Simulation summary

Formula; Space group; System; Functional; Result
monoclinic intermetallic La3Ag3Zn8; C2/m; point defect Ba_La (site 1 of 2), site fraction 1/6; PBEsol; "unit-cell edge length a 10.03 Å; unit cell dimension b 13.50 Å; c-axis length 4.510 Å; avg. dopant–NN distance (16 neighbors) 3.404 Å; ΔV/V (per-atom volumes) 1.485 %"
tetragonal YGe (yttrium germanide); I4_1/amd; (001)-oriented surface, 16.0 Å thick film; r²SCAN; E_vac − EF 2.6 eV
tetragonal intermetallic Ti7Bi; I4/mmm; point defect Ti_Bi^0, supercell of 32 atoms; r²SCAN; "average outward displacement of the defect's nearest neighbors -0.105 Å; displacement d_max of the most displaced host atom 0.206 Å"
Ba2LuIrO6; Fm-3m; Pt substituting for Ir, 1 in 4; HSE06; "total spin moment ms of the cell 7 μB; maximum spin magnetic moment on a single atom 1.346 μB"